DFT results

WO3 (space group P4/nmm), Ti substituting for W, 12.5% Ti by HSE06 (remark: doubtful: the run may have ended in a false, metastable or unconverged electronic or spin state) => calculated maximum gap around the Fermi energy 2.102 eV, calculated energy separation between the highest filled and lowest empty states 0.000 eV; vs measured: undoped WO3 (P21/c): band gap 2.7 eV
Zn3Ga3Al (space group R-3), neutral He interstitial, 28-atom cell by HSE12 => density of states N(E) averaged over approximately EF ± 0.4 eV 0.228 states/eV per atom
Pt2NiAgCu8 (space group P2/m), neutral Cu vacancy (site 5 of 5), 24-atom cell, from the pure elements by PET-OMat-S (machine-learned potential) => defect formation energy 1.4 eV
tetragonal iron nickel arsenide (Fe2NiAs) (space group I-4) by PBEsol => C13 133.7 GPa, C33 273.6 GPa, C44 65.42 GPa, highest spin magnetic moment among all atomic sites 2.317 μB, Poisson's ratio from the Hill-averaged bulk and shear moduli 0.343, polycrystalline P-wave velocity 5.507 km s⁻¹
Pd8CuSi2 (space group Immm), (001) surface, 17.1 Å film by TASK => work function φ 4.6 eV
strontium scandium phosphide (SrScP), film, in (100) orientation,, about 10 Å thick (on the ordered crystal's own axes), with Y for the outermost Sc by r2SCAN => work function φ 2.9 eV
tetragonal intermetallic Ba2Au (space group I4/mcm), (100) facet, 11.8 Å film by PBEsol => surface energy σ 0.3 J m-2
Ru5Rh2Al7 (space group P2/m), Cu substituting for Rh, 1 in 4 by PBEsol => ΔE_sub 1.1 eV
monoclinic potassium iridium bromide (K2IrBr6) (space group C2/m), (001) facet, 17.8 Å film by HSE06 => highest spin magnetic moment among all atomic sites 0.688 μB
Ta4NbC4 (space group I4/m), (001) surface, 4.4 Å film by r2SCAN => surface energy σ 2.1 J m-2
triclinic WCuO4, point defect Cr_W, 1 in 4 by r2SCAN (remark: not the ground state) => calculated maximum gap around the Fermi energy 0.474 eV, calculated energy separation between the highest filled and lowest empty states 0.474 eV; vs measured: undoped WCuO4 (P-1): band gap 2.3 eV
La6GeSe5 (space group C2/m), (010) surface, 12.8 Å film by PET-OMAD-S (machine-learned potential) => surface energy σ 0.7 J m-2
rhombohedral calcium copper silicide (CaCu2Si) (space group R-3m) by PBEsol => lowest zone-center optical phonon frequency (negative if imaginary) 107.6 1/cm
trigonal K3H2Cl (space group P-3m1) by r2SCAN => calculated band gap 4.2 eV
intermetallic SrTl, film, in (110) orientation,, about 8 Å thick, with Mg for the outermost Sr by WC => work function φ 3.7 eV
trigonal lanthanum indium germanide (La3In2Ge) (space group P-3m1), (10-10) facet, 9.3 Å film by r2SCAN => work function φ 3.0 eV